Simulation summary

crystal & symmetry & system & theory & remark & result \\
\hline
surface reaction N$_{2}$H$_{4}$(ads) → NH$_{2}$NH(ads) + H(ads) on Ru(10$\bar{1}$5) precovered with 1.8 ethylcyclopentadienyl groups per nm² & - & 1.69 nm² cell & harmonic transition-state theory on r²SCAN+rVV10//rev-vdW-DF2 & the same calculation in rev-vdW-DF2 missed its lab check on clean surfaces' barriers; any barrier to entering the layer is left out & log10 of the reaction probability per collision from the gas (300 °C, if the layer doesn't block it) 0.0 \\
zinc-blende GaAs & F-43m & As on Ga's site next to Be on Ga's site, charge 0, Cs symmetry, local vibrational mode: the 2nd highest of 3 & r²SCAN & - & harmonic wavenumber 477 cm-1; harmonic wavenumber (64-site cell, one k-point) 490 cm-1 \\
amorphous In-Ga oxide (In:Ga = 3:1) & - & defect-free, quenched sample 8 & r²SCAN ΔSCF & such values missed their lab check; a learned potential made the glass & change in the mean binding-energy difference O 1s less In 3d (relative to crystalline In2O3) -0.04 eV; change in the mean binding-energy difference O 1s less Ga 2p (relative to crystalline β-Ga2O3) -0.48 eV \\
freestanding rutile-type SnO$_{2}$ (P42/mnm) nanosheet with (001) faces and a thickness of 10 cation layers & - & with 1 HF taken up on each face per 23 Å² cell & one-shot HSE06 on r²SCAN+rVV10 orbitals and geometries & not checked against measurements; sensitive to the arrangement of H & change in ionisation energy from the bare film (from the bulk band edge, mean of both faces) 1.86 eV \\
amorphous phase of In-Ga-Zn-O with 3:1:2 cation stoichiometry & - & In atom (with a share of the trapped electrons; neighbours O at 2.10, 2.14, 2.21 and 2.22 Å; nearest metal Zn at 3.10 Å; 1.92 Å from the defect) at an O vacancy (charge 0; the missing O was bonded to 3 In; nearest metals In at 1.9 Å, In at 1.9 Å, In at 2.3 Å, Zn at 3.5 Å and Zn at 3.5 Å) & HSE06 on r²SCAN geometries & such values missed their lab check, which had only other elements; a learned potential made the glass & quadrupole coupling C_Q of ¹¹⁵In 143 MHz; field-gradient asymmetry η 0.46 \\
Sb at the Σ13 (431)[-111] symmetric tilt grain boundary in bcc Mo & - & substituting for Mo 1.7 Å from the boundary plane, one solute atom per 1.01 nm² & r²SCAN & this method missed its lab check & segregation energy from a substitutional site in bulk Mo (negative if bound) -0.41 eV \\
amorphous Ta2O5 with 4.7 OH per nm² & - & surface O atom (bonded to H and Ta, and to Mo of the adsorbate; 1.9 Å below the adsorbate-free surface's top heavy atom) beside intact adsorbed MoO2Cl2, coverage 0.79 per nm² & r²SCAN+rVV10 & one small patch, and a learned potential made the glass; the surface is metastable, as it has a lower form & bond length O-H 0.96 Å; bond length O-Ta 2.20 Å; bond length O-Mo (to the adsorbate) 2.05 Å \\
β-Ga2O3 & C2/m & N on O's site next to Zn on Ga's site, in its lowest form at each charge & DD-r²SCAN & the pair may not be bound; the supercell may bias an open shell's anisotropy; not checked against measurements & lowest principal value of the elastic dipole (positive if it expands the crystal) (charge -1, Fermi level at the valence band top) 4.3 eV; middle principal value of the elastic dipole (positive if it expands the crystal) (charge -1, Fermi level at the valence band top) 7.2 eV; highest principal value of the elastic dipole (positive if it expands the crystal) (charge -1, Fermi level at the valence band top) 10.1 eV \\
W & Im$\bar{3}$m & ordered alloy formed by replacing 1 out of every 16 W atoms with Ir, neutral W15Ir cell of symmetry Pm-3m, in tension along [100], other stresses relaxed & r²SCAN & - & distance between the W-W neighbours that the load stretches most (at 0% tensile strain) 3.184 Å; distance between the W-W neighbours that the load stretches most (at 1% tensile strain) 3.218 Å; distance between the W-W neighbours that the load stretches most (at 2.5% tensile strain) 3.268 Å; distance between the W-W neighbours that the load stretches most (at 5% tensile strain) 3.354 Å; distance between the W-W neighbours that the load stretches most (at 7.5% tensile strain) 3.441 Å; distance between the W-W neighbours that the load stretches most (at 10% tensile strain) 3.533 Å \\
BP:Be (F-43m, [Be] = 1.3×10²¹ cm⁻³, 3.12% of the B sublattice) & - & periodic array of neutral dopants, at the undoped r2SCAN lattice, no spin-orbit coupling & HSE06 on r²SCAN geometries & not checked against measurements & band velocity relative to the undoped band's (corrected for the array's band folding, at the Fermi surface) 0.99; spectral weight kept by the unfolded band (at the Fermi surface) 90 %; share of the band on Be (at the Fermi surface) 3.6 %; share of the band on the replaced atom before doping (at the Fermi surface) 1.4 % \\
initially bare In0.5Ga0.5As(110), after adsorbing 4.1 Cl per nm² & - & 1.46 nm² cell & r²SCAN+rVV10 & a rebuilt layer, which a real surface needn't reach; the alloy is an ordered stand-in; this method missed its lab check on level shifts & highest occupied level of the slab's upper half (relative to vacuum) -6.40 eV; lowest unoccupied level of the slab's upper half (relative to vacuum) -5.17 eV \\
single oxygen vacancy near the interface between (100)-oriented orthorhombic HfO$_{2}$ and the amorphous Al$_{2}$O$_{3}$ beneath it & - & 1.3 Å into the amorphous Al2O3 from interface 1, at a site bonded to 3 Al & TASK & one site in one model; a metastable level in HSE06; the same calculation in HSE06 missed its lab check & transition level above valence band of orthorhombic HfO2 (+1/0) 3.03 eV \\
amorphous phase of In-Ga-Zn-O with 1:1:2 cation stoichiometry & - & O atom (bonded to 2 Ga and 1 Zn; 3.85 Å from the defect) at an O vacancy with one H 4.3 Å away (charge -1; as H on metal; the missing O was bonded to 2 In and 2 Zn; the metals nearest to the vacant site are In at 1.7 Å, Zn at 1.9 Å, Zn at 2.0 Å, Zn at 2.6 Å and Zn at 3.3 Å) & r²SCAN & not checked against measurements; a learned potential made the glass; it may ionize in a larger cell; metals trap two of the electrons, and in HSE06 such forms are almost never as stable as charge +1; includes a lasting rearrangement of the glass; without the cell's charged background, about 0.2 eV higher per unit of positive charge; with the core hole its sign may differ & initial-state O 1s binding-energy shift (relative to its element's mean in the defect-free film) -0.28 eV; initial-state O 1s binding-energy shift (relative to the same atom without the defect) -0.04 eV \\
amorphous Al2O3 between W(110) electrodes & - & model's 3 W atoms bonded to nine W and one O in the electrode in a stack & PBEsol on r²SCAN geometries & atoms' shifts narrowly missed their lab check; one small model of the interface; the stack has a lower, rebuilt form & mean initial-state W 4f binding-energy shift (relative to the mean line inside the electrode) 0.35 eV; lowest initial-state W 4f binding-energy shift (relative to the mean line inside the electrode) 0.15 eV; highest initial-state W 4f binding-energy shift (relative to the mean line inside the electrode) 0.67 eV \\
α-cristobalite SiO2(101) with 2.4 OSiMe3 and 2.4 OH per nm² & - & band of the symmetric C-H stretch of CH3 bonded to Si (the lower in wavenumber of 2 such; one mode per cell) at the reacting site after the step O-H* + HfCl4 → O-HfCl3* + HCl, 1.6 nm² cell & GGA-PBEsol & one of several forms of this termination; the product may have lower forms & mean length of the stretching bonds 1.112 Å \\
amorphous InGaO_x (In/Ga = 1/1) & - & O atom (bonded to 4 In; 2.99 Å from the defect) at interstitial H (charge +1; as a hydroxyl; nearest metals In at 2.7 Å, In at 2.7 Å, In at 2.8 Å, Ga at 3.0 Å and Ga at 3.4 Å) & HSE06 on r²SCAN geometries & such values missed their lab check; a learned potential made the glass & quadrupole coupling C_Q of ¹⁷O 1.81 MHz \\
TaSi2 & P6222 & Be migration by the vacancy mechanism, on Si's site, paired with a vacancy of Si & RPBE on r²SCAN geometries & the same calculation in r2SCAN missed its lab check & activation energy of diffusion at a fixed vacancy concentration 0.94 eV \\
8-formula-unit perovskite BaTiO$_{3}$ cell containing 1 Ga in place of Ti and 1 H on interstitial sites & - & lowest arrangement found, stress-free, space group P1, pseudocubic axes a ≤ b ≤ c & r²SCAN+rVV10 & not checked against measurements; includes local shifts around the defects & mean polar displacement of Ti along a 0.008 Å; mean polar displacement of Ti along b 0.108 Å; mean polar displacement of Ti along c 0.136 Å \\
OH-terminated 4H-SiC(0001) (one OH per surface Si atom) & - & O atom (bonded to C and Al; accepting 2 H bonds from O) of intact adsorbed AlMe2(OiPr), coverage 1.02 per nm² & PBEsol ΔSCF on r²SCAN+rVV10 geometries & its lab check passed, but had no case like this; an idealized termination & core-level O 1s binding energy (from the vacuum level of the adsorbate-free surface, calibrated to one measured line) 536.28 eV \\
electron-impact cracking of Zn(SiCl$_{3}$)Cl gas to ZnCl⁺ + SiCl$_{3}$ + 2e⁻ & - & - & CCSD(T)//ωB97X-D3(BJ) & not checked against measurements & thermochemical threshold energy at 0 K 12.03 eV \\
β-Si$_{3}$N$_{4}$(0001) surface with NH$_{2}$ and NH densities of 6.0 and 6.0 nm⁻², then with 1.3 nm⁻² of HF added & - & recoil ejection of HF from the surface, kick along the outward normal to the group HF as a whole, which has no covalent bonds to the surface and whose F lies 0.94 Å below the highest atom, 1.50 nm² cell at 0 K, one trajectory after a recoil of 1.511 eV & r²SCAN molecular dynamics & may be off, as the trajectory didn't conserve energy well & magnetic moment within the HF's atomic spheres (at 14.8 fs) 0.00 μB; magnetic moment within the HF's atomic spheres (at 29.8 fs) 0.00 μB; magnetic moment within the HF's atomic spheres (at 46.3 fs) 0.00 μB; magnetic moment within the HF's atomic spheres (at 65.78 fs) 0.00 μB; magnetic moment within the HF's atomic spheres (at 88.13 fs) 0.00 μB; magnetic moment within the HF's atomic spheres (at 113.03 fs) 0.00 μB \\
Re substituting for Ni in amorphous Ni$_{60}$Nb$_{40}$ & - & mean over sites & r²SCAN & not checked against measurements; a learned potential made the glass; only 2 sites gave a value & substitution energy (against bulk Re and bulk Ni) 0.71 eV \\
Cl_Se defect in a free-standing InSe monolayer & - & - & dielectric-dependent range-separated hybrid r²SCAN & such values missed their lab check & transition level above valence band (+1/-1) 2.37 eV; transition level below conduction band (+1/-1) 0.81 eV; transition level relative to the vacuum level (+1/-1) -4.58 eV \\
MoF$_{5}$* + Si* → MoF$_{4}$* + SiF* step on Mo/Si-terminated MoSi$_{2}$(110) (tetragonal phase) & - & - & harmonic transition-state theory on optB88-vdW//rev-vdW-DF2 & the same calculation in rev-vdW-DF2 missed its lab check on barriers; a much lower path may exist & log10 of the forward rate constant in s⁻¹ (200 °C, per site at unit coverages) 1.0; log10 of the forward rate constant in s⁻¹ (300 °C, per site at unit coverages) 3.1; log10 of the forward rate constant in s⁻¹ (400 °C, per site at unit coverages) 4.6; log10 of the backward rate constant in s⁻¹ (300 °C, per site at unit coverages) -4.1 \\
(2×1)-reconstructed Si(100) carrying one Cl on every dimer atom & - & etch step (*O)2(*SiCl)SiCl + Cl(g) → (*O)(*SiCl)SiCl2 + *O• (Cl• breaking the Si-O back bond, from the Si side; O inserted in two of its back bonds), 1.18 nm² cell & HSE06-D3(BJ)//r²SCAN+rVV10 & this method missed its lab check on barriers; a lower path may exist; any barrier to the etchant's arrival is left out; its electronic state is in doubt; other bonds change too; semilocal DFT tends to lower or remove radicals' barriers; the saddle covers only a later part of the step; without the halogen atom's spin-orbit coupling & transition-state energy (relative to the separated reactants) -0.55 eV \\
the reaction CHOH* → HCO* + H* on Al/Cu-terminated θ-CuAl2(101) & - & - & harmonic transition-state theory on optB88-vdW//rev-vdW-DF2 & the same calculation in rev-vdW-DF2 missed its lab check on barriers & log10 of the forward rate constant in s⁻¹ (200 °C) 8.0; log10 of the forward rate constant in s⁻¹ (300 °C) 8.9; log10 of the forward rate constant in s⁻¹ (400 °C) 9.5 \\
h-BN & P6$_{3}$/mmc & complex of a boron antisite on the nitrogen site and a nitrogen antisite on the boron site, at the measured lattice, charge 0, C1 but nearly Cs symmetry, local vibrational mode: the only one, shared by the defect's B and N & RPBE & - & harmonic wavenumber (96-site cell, one k-point) 1651 cm-1 \\
aqueous cleavage of the Si-O bond of Si(OH)3-OC(O)CH3 (a cluster model of deposited SiO2) by water & - & 3 further explicit waters, in pure water, associative path & ωB97M-V/SMD//B3LYP-D4 & this method missed its lab check; no saddle was found, so a constrained structure stands in for it & electronic energy of the second transition state relative to the separated reactants (Si-O breaks and H transfer) 2.8 kJ/mol \\
unmodified β-Mo$_{2}$N(001) surface & - & etch step XeF2(g) → F (on 1 Mo) + XeF (near the surface, with no covalent bond to it) (XeF2 breaking its Xe-F bond), 1.44 nm² cell & r²SCAN+rVV10 & r2SCAN+rVV10's magnetism here may be an artefact; the surface is metastable, as it has a lower form & zero-point correction to the reaction energy (from the separated reactants to the product) 0.00 eV \\
AlSc & Pm$\bar{3}$m & vacancy-mediated ruthenium diffusion, starting from Ru on Sc's site and a vacancy of Sc, whose lowest pair has Ru moved to Al's site & r²SCAN & - & Bader charge of Ru (in the lowest state) -2.17 e; magnetic moment of Ru (in the lowest state) 0 μB; relaxation volume (in the lowest state) -23.5 Å³; shortest Ru-Al distance (in the lowest state) 2.72 Å; shortest Ru-Sc distance (in the lowest state) 2.81 Å \\
monoclinic P21/c Hf$_{0.5}$Zr$_{0.5}$O$_{2}$ co-doped with Ge (3.12%) and Ce (3.12%) on the cation sublattice & - & stress-free, one quasi-random Hf15Zr15GeCeO64 cell & r²SCAN+rVV10 & - & monoclinic angle 99.0 degrees; volume per cation site 34.88 Å³ \\
perovskite BaTiO$_{3}$:Ca,Hf (2 Ca_Ba + 2 Hf_Ti per 8 f.u.) & - & one quasi-random cell, stress-free, space group Cm, pseudocubic axes a ≤ b ≤ c, single domain at 0 K and fixed strain & r²SCAN+rVV10 with PBEsol's Born charges and ε∞ & this method missed its lab check; functionals disagree over twofold along one direction; the cell is polar, so this may be a frozen ferroelectric's response & mean static permittivity 48.7; static permittivity along a 59.7; static permittivity along b 59.7; static permittivity along c 26.5 \\